DFT results

Within DD-RSH-CAM, Au on B's site in h-BN (P63/mmc) is found to have a r_min(Au–N), charge state q = -2 of 2.14 Å and a displacement of Au from the lattice site in charge state -2 of 1.24 Å.
The removal of one surface atom as InBr3(g) on initially clean bixbyite In₂O₃(111) with 5.1 O atoms per nm² each replaced by 2 Br (lateral cell area of 1.78 nm²) was studied in r²SCAN+rVV10 (remark: not checked against measurements; a rebuilt layer, which a real surface needn't reach; an upper bound), where its energy of removal at the most favourable site found, using surface ligands where any are needed equals 0.99 eV.
the CCHCH₂CCCHCHC* fragmentation step giving CCH₂CHC* + CCHCHC* on an Ir(111) slab was studied in r²SCAN+rVV10//rev-vdW-DF2 (remark: not checked against measurements), where its reaction energy relative to isolated adsorbed species, without coadsorbate interactions equals -0.23 eV.
Within r2SCAN meta-GGA, Cl substituting for Al at the Σ7 (321)[-111] symmetric tilt grain boundary in CsCl-type NiAl (1.09 solute atoms per nm²) (remark: not checked against measurements) is found to have a ΔE_seg, most stable site, referenced to the like site in bulk NiAl (negative for binding) of -1.68 eV.
The reaction C4H9O2* + H* → C4H10O2 at a full inhibitor layer of butanal (bound by butanal + H* → C4H9O*; 3.0 per nm²) on hydroxylated monoclinic ZrO2(-111), with 4.5 bridging OH per nm² (1.33 nm² cell) was studied in transition-state theory on r²SCAN+rVV10 (remark: this method missed its lab check on layers' densities and losses; the reference surface relaxed to a lower form), where its log10 of the first-order rate constant for desorption of the gaseous product in s⁻¹ at 250 °C equals 1.8.
Within r²SCAN on r²SCAN+rVV10 geometries, a surface Si atom (bonded to 4 N; 3.6 Å below the adsorbate-free surface's top heavy atom) beside reacted CF3COOH (split into C2F3O2 (on Si) and H (on N)) on amorphous Si3N4 with 4.3 NH2 and 4.3 NH per nm² (coverage 0.86 per nm²) (remark: one small patch, and a learned potential made the glass; the surface is metastable, as it has a lower form; other products may be lower) is found to have a net Bader charge of the silicon atom in the ground state of 3.06 e and a final-state Bader charge of Si, including the core-hole charge of 2.97 e.
Within scalar-relativistic r²SCAN, an isolated system of one neutral boron atom and one neutral phosphorus atom (lowest state found, positive when the dipole vector (− to +) points toward P) is found to have a net electric dipole at a pair distance of 0.7 Å of 0.82 D, a net electric dipole at a pair distance of 0.8 Å of 0.87 D, a net electric dipole at a pair distance of 0.9 Å of 0.49 D, a net electric dipole at a pair distance of 1 Å of -0.13 D, a net electric dipole at a pair distance of 1.1 Å of -0.67 D and a net electric dipole at a pair distance of 1.2 Å of -0.99 D.
Within r2SCAN meta-GGA, interstitial H in amorphous In-Ga-Zn oxide (In:Ga:Zn = 5:1:6) (mean over O sites bonded to 1 In + 1 Ga + 2 Zn) (remark: a learned potential made the glass; not checked against measurements) is found to have an energy relative to the average O site, charge +1 of 0.26 eV.
atomic N adsorbed on chlorinated rutile TiO2(110), with 2.6 terminal Cl and 2.6 bridging Cl per nm² (coverage 0.87 per nm²) was studied in r²SCAN+rVV10 (remark: at best metastable, as a reacted form is lower in r2SCAN+rVV10; a bond of the surface opens), where its surface distortion energy equals 4.75 eV, its E_int between the deformed adsorbate and surface equals -6.14 eV, its Ec^nl contribution to E_ads equals -0.11 eV, its ΔZPE of adsorption equals 0.13 eV and its ω_max of the adsorbate (harmonic) equals 1575 cm^-1.
The band of the O-H stretch of weakly hydrogen-bonded OH bonded to Hf (one mode per cell) at the reacting site after the step Mo(CO)6 → Mo(CO)5* + CO on hydroxylated m-HfO₂(1̄11) surface (OH coverage: 2.3 nm⁻² terminal, 2.3 nm⁻² bridging) (lateral cell size 1.3 nm²) was studied in r²SCAN+rVV10 (remark: such values missed their lab check in r2SCAN+rVV10; the product may have lower forms), where its harmonic frequency ω equals 3798 cm^-1 and its harmonic wavenumber after deuteration (H → D) equals 2764 cm^-1.
Within ωB97M-V/SMD//B3LYP-D4 with no outer waters, the reaction [Pb(H₂O)₆]²⁺ + C₅H₇O₂⁻ ⇌ [Pb(C₅H₇O₂)(H₂O)₃]⁺ + 3 H₂O in aqueous solution (ligand, in any protonation state: acetylacetonate) (remark: this method missed its lab check; the method's mean absolute error on like measurements is 8.1 log units) is found to have a log10 of the association constant at 25 °C of 13.8 and a standard reaction Gibbs energy at 25 °C of -78.6 kJ/mol.
Within GGA-PBEsol, perovskite CaTiO3 with 2 La for Ca and 2 Ga for Ti in 8 formula units (one quasi-random cell, stress-free, space group Pm, pseudocubic axes a ≤ b ≤ c, single domain at 0 K and fixed strain) (remark: the same calculation in r2SCAN+rVV10 missed its lab check; the perovskite cell's tilts and polarity may come from its cation order; seems to include a switch that may be irreversible; the cell is polar, so this may be a frozen ferroelectric's response; r2SCAN+rVV10 overestimates undoped CaTiO3's permittivity) is found to have an effective dielectric constant along the b axis over a ±1 MV/cm field range of 133, an induced polarization ΔPb at 1 MV/cm (E ∥ b, polarity with the weaker response) of 8.98 μC/cm2, an energy storage density at 1 MV/cm along b, in the stiffer direction of 3.38 J/cm³, a field-induced polarization at 1 MV/cm along b in the softer sense of 14.41 μC/cm2 and a dielectric energy density at 1 MV/cm applied in the more easily polarised sense of the b axis of 3.74 J/cm³.
the gas-phase dissociation Hf(NEtMe)3 → Hf(NEtMe)2 + NEtMe was studied in r²SCAN-D4//ωB97X-D3(BJ) (remark: not checked against measurements), where its D_0 equals 4.07 eV.
The reaction Si-O + NH3 → Si-NH2 + H-O of one molecule with one Si-O bond in Si₃₂P₄O₇₄ model of phosphosilicate glass with one phosphorus atom per eight silicon atoms (lowest value found among bonds of this type) was studied in r²SCAN on r²SCAN+rVV10 geometries (remark: barely checked against measurements; the glass is a bond-switching model; probably about 0.2 eV too low, to judge by coupled cluster on molecules; a higher saddle may lie on the way), where its transition state energy ETS (referenced to the free gas and pristine glass) equals 0.59 eV.
Within r²SCAN+rVV10, the band of the antisymmetric Ga-N stretch of NH bonded to three Ga (mixed with the skeletal bend at NH bonded to three Ga; skeletal bend at Ga bonded to three N and O; 11 modes per cell) on GaN(10-10), with one OH on each top Ga and one H on each top N (1.0 nm² cell) (remark: less sure, as it couples to atoms that were held) is found to have a relative weight of the specified vibration in the band of 56 %.
dissociative electron attachment to gas-phase CuCl(N₂) yielding Cl⁻ and Cu(N₂) was studied in B2GP-PLYP-D3(BJ)//ωB97X-D3(BJ) (remark: not checked against measurements; a ligand is only loosely held, with no true bond), where its thermodynamic threshold (T = 0 K) equals 1.29 eV.
the entrance complex for the ScBr₂ + SiH₃Br abstraction channel of the gas-phase ScBr₃ + SiH₃ reaction (calculated as a doublet) was studied in PBE0-D3(BJ)//ωB97X-D3(BJ) (remark: not checked against measurements), where its 298 K enthalpy referenced to the isolated reactants equals -57.9 kJ/mol.
An O atom (bonded to 1 In, 1 Ga and 1 Zn; 3.66 Å from the defect) at an O vacancy holding one H (charge -1; as H on metal; the missing O was bonded to 2 Ga and 1 Zn; nearest metals Zn at 1.4 Å, Ga at 1.4 Å, Ga at 2.0 Å, Zn at 3.4 Å and Zn at 3.7 Å) in InGaZnO₄ quenched into the amorphous state at 3 K ps⁻¹ was studied in LAK on r²SCAN geometries (remark: such values missed their lab check; a learned potential made the glass; it may ionize in a larger cell; metals trap two of the electrons, and in HSE06 such forms are almost never as stable as charge +1), where its ¹⁷O quadrupolar coupling constant C_Q equals 4.17 MHz.
A primary O recoil in SiO₂ (silica) (α-quartz form, 0 K, 180-atom system, one knock-on event transferring 35.7 eV in the [-0.37 -0.63 1 -0.83] direction to an atom with 2 bonded Si neighbours, aimed 23° away from one, initial line of flight missing the Si site 1.5 Å ahead by 0.6 Å) was studied in r²SCAN molecular dynamics, where its PKA displacement at t = 2.71 fs equals 0.53 Å, its PKA displacement at t = 3.84 fs equals 0.70 Å, its PKA displacement at t = 5.88 fs equals 0.87 Å, its PKA displacement at t = 8.65 fs equals 1.02 Å, its PKA displacement at t = 12.55 fs equals 1.28 Å and its PKA displacement at t = 19 fs equals 1.72 Å.
Within optB88-vdW on rev-vdW-DF2 geometries, an ordered monolayer of the carboxylic acid C13H10O2 (R-COOH → RCOO* + ½ H2, R = biphenyl-4-yl) on bare Ru(0001) surface (molecular coverage 4.54 nm⁻², 2 per periodic cell) (remark: this kind of calculation missed its lab check; such changes were mostly too negative; noisy by about 0.05 eV) is found to have a ΔΦ of -1.96 eV.
Within harmonic transition-state theory on rev-vdW-DF2, the Langmuir–Hinshelwood step TiCl₂* + H* → TiCl* + HCl* on the Al-terminated (110) face of γ-TiAl (remark: this method missed its lab check on barriers) is found to have a 200 °C forward rate constant per site at unit coverages, log10(k/s⁻¹) of -12.1, a 300 °C forward rate constant per site at unit coverages, log10(k/s⁻¹) of -7.5, a 400 °C forward rate constant per site at unit coverages, log10(k/s⁻¹) of -4.2 and a log10 of the reverse rate coefficient in s⁻¹ per surface site at 300 °C, for unit coverages of the reacting species of 12.1.
SrTiO₃ (perovskite, 8 f.u.) with In-for-Ti substitution (×2) and O vacancy (×1) (most favorable arrangement found, cell and ions relaxed, space group P1, referred to pseudo-cubic axes a ≤ b ≤ c) was studied in DFT-LDA (remark: the same calculation in PBEsol on the r2SCAN+rVV10 structure missed its lab check), where its ε∞,aa equals 5.47, its ε∞ (E ∥ b) equals 5.28 and its optical permittivity ε∞ along c equals 5.37.
An In atom (neighbours O at 2.11, 2.13, 2.14, 2.15 and 2.24 Å; nearest metal Zn at 3.23 Å; 5.23 Å from the defect) at an O vacancy (charge +1; the missing O was bonded to 2 Ga and 2 Zn; nearest metals Ga at 1.9 Å, Zn at 2.4 Å, Zn at 2.4 Å, Ga at 2.7 Å and Ga at 3.5 Å) in amorphous multicomponent oxide with In, Ga and Zn cations in a mole ratio of 1:3:6 was studied in LAK on r²SCAN geometries (remark: not checked against measurements; a learned potential made the glass; the isotropic part lacks core polarization; this form is never the stable one in HSE06), where its ¹¹⁵In isotropic hyperfine coupling constant equals 17.6 MHz, its weakest principal hyperfine coupling to the indium-115 nucleus equals 16.8 MHz, its A_mid(¹¹⁵In) (hyperfine principal value of intermediate magnitude) equals 17.0 MHz and its largest-magnitude eigenvalue of the In-115 hyperfine matrix equals 19.1 MHz.
Within B3LYP-D4/C-PCM, the first transition state in the aqueous cleavage of the Si-Si bond of Si(OSiH3)(SiH3)2-SiH3 (a cluster model of silicon under its native oxide) by HF (3 further explicit waters, etchant at 1 mol/L, associative path; at this point: Si-F forms and 2 H transfers) is found to have a d(Si–Si) for the bond to the leaving group of 2.349 Å, an absolute value of the imaginary frequency of 316 cm^-1, a forming Si–F bond distance of 2.106 Å and an angle θ between the incipient bond and the bond to the leaving group (LG) of 80 degrees.
Within B2GP-PLYP-D3(BJ)//ωB97X-D3(BJ), the gas-phase dissociative ionization e⁻ + ZrCp(OH)3 → Zr(OH)3⁺ + Cp + 2 e⁻ (remark: not checked against measurements) is found to have a thermodynamic threshold (T = 0 K) of 10.41 eV.
Within r²SCAN with HSE06 band edges, a Ti interstitial (Tiᵢ) in ordered Sc₀.₁₂₅Al₀.₈₇₅N (Cm) (chemically ordered alloy, growth conditions giving the lowest formation energy, Δμ(Ti) = -0.99 eV with respect to elemental Ti) (remark: a lower state may be missing; the host itself is unstable; the chemical potentials are unsure; not checked against measurements) is found to have a formation energy with the Fermi level at midgap of 4.71 eV.
Within r2SCAN meta-GGA, H-decorated O vacancy near the interface of amorphous HfO₂ on amorphous InGaZn₄O₇ (0.9 angstroms inside the InGaZn₄O₇ (amorphous) from interface 2) (remark: one site in one model; a nearby site is lower; a lower state of another sort isn't counted; a lower structure may be missing; the passivant doesn't stay bonded at the defect; includes a wider rearrangement of the stack; not checked against measurements) is found to have a binding energy (positive if bound) relative to interstitial H 5.8 Å into the amorphous InGaZn₄O₇, Fermi level at the VBM of amorphous InGaZn₄O₇ of 1.09 eV.
Within r2SCAN meta-GGA, an H atom (neighbours Ga at 1.57 Å (which has 3 O), Zn at 2.10 Å (3 O); nearest O at 2.36 and 2.58 Å) at an O vacancy holding two H (charge 0; as two H on metals; the missing O was bonded to 1 In, 1 Ga and 2 Zn; nearest metals In at 1.9 Å, Zn at 2.4 Å, Zn at 2.4 Å, Ga at 2.7 Å and Zn at 3.4 Å) in amorphous multicomponent oxide with In, Ga and Zn cations in a mole ratio of 1:1:2 (remark: such values missed their lab check, which had only other elements; a learned potential made the glass; includes a lasting rearrangement of the glass) is found to have an electric quadrupole coupling constant C_Q of the ²H nucleus of 0.067 MHz and an EFG asymmetry parameter η of 0.15.
Within harmonic transition-state theory on optB88-vdW//rev-vdW-DF2, the elementary step *Co(tmeda)Cl₂ + *Al(CH₃)₃ → *Co(tmeda)Cl + *Al(CH₃)₃Cl on CoAl(110) (Al/Co-terminated) (tmeda: tetramethylethylenediamine) (remark: the same calculation in rev-vdW-DF2 missed its lab check on barriers; the program warned about an electronic state; only an estimate, as no saddle converged; further bonds break past the saddle) is found to have a 200 °C forward rate constant per site at unit coverages, log10(k/s⁻¹) of -4.5, a 300 °C forward rate constant per site at unit coverages, log10(k/s⁻¹) of -1.6, a 400 °C forward rate constant per site at unit coverages, log10(k/s⁻¹) of 0.5 and a log10 of the reverse rate coefficient in s⁻¹ per surface site at 300 °C, for unit coverages of the reacting species of -6.6.
The reaction [C2H5O]* + Mo(cht)(CO)3 → [C2H5O]Mo(cht)(CO)2* + CO (Mo(cht)(CO)3 = tricarbonyl(cycloheptatriene)molybdenum) at a full inhibitor layer of ethanol (bound by EtOH → C2H5O* + ½ H2; 5.9 per nm²), less one molecule per cell, on clean Mo(110) surface (A = 1.54 nm², P = 10 Pa) was studied in transition-state theory on rev-vdW-DF2//r²SCAN+rVV10 (remark: not checked against measurements; from a constrained structure, not a true saddle; the reference layer relaxed to a lower form; the separated products may be too high; the top may be a constrained point on the way into the layer; with estimated vibrations), where its log10 of net reaction events per site per second at 150 °C, disregarding competing reactions equals -16.2, its log10 of net reaction events per site per second at 250 °C, disregarding competing reactions equals -13.9 and its log10 of net reaction events per site per second at 350 °C, disregarding competing reactions equals -12.3.
A Cl interstitial (Clᵢ) in 3C-gallium phosphide was studied in HSE06 hybrid DFT, where its r_min(Cl–P), charge state q = +1 equals 2.17 Å and its r_min(Cl–Ga), charge state q = -1 equals 2.40 Å.
Within PBEsol + a wind-force scattering model, the migration of a substitutional Si impurity atom into a neighboring V_W in W (tungsten) (Im3̄m) (d = 2.74 Å, Δ(x, y, z) = (0.5, 0.5, 0.5) in fractional coordinates) (remark: the same calculation in r2SCAN missed its lab check; its sign is often wrong in transition metals) is found to have an electron-wind coefficient K = Z*_wind ρ for current along the jump (negative for a push along the electron flow) of 51 uOhm cm.